Computed values

We ran r2SCAN meta-GGA on a neutral Ba(i) center in trigonal barium titanium lead oxide (Ba3Ti2PbO9) [P-3m1, No. 164] (30 atoms/cell) and found that its calculated maximum bandgap in the neighbourhood of the Fermi energy is 2.047 eV and its calculated energy separation between the highest filled and lowest empty states is 2.047 eV.
We ran r2SCAN meta-GGA on a Sb(Te) center (next to 1 Cd and 3 Zn) in trigonal ordered Cd0.5Zn0.5Te [P3m1, No. 156] (site fraction 1/18) and found that its calculated maximum bandgap in the neighbourhood of the Fermi energy is 1.255 eV and its calculated energy separation between the highest filled and lowest empty states is 0.000 eV.
When Al substituting for Ge in Ba3NiGe2O8 [P-3m1] (1 in 4) is calculated with r2SCAN meta-GGA, the calculated maximum bandgap in the neighbourhood of the Fermi energy is 1.726 eV and the calculated energy separation between the highest filled and lowest empty states is 0.000 eV.
We ran r²SCAN+rVV10 on a Si(Se) center (site 2 of 2) in γ-indium monoselenide [R3m, No. 160] (site fraction 1/14) and found that its calculated maximum bandgap in the neighbourhood of the Fermi energy is 0.211 eV and its calculated energy separation between the highest filled and lowest empty states is 0.211 eV. Measurements on undoped InSe (γ, R3m) find a band gap of 1.25 eV (single crystal, 298 K, PL peak energy, exfoliated multilayer flake about 20 nm thick, photoluminescence).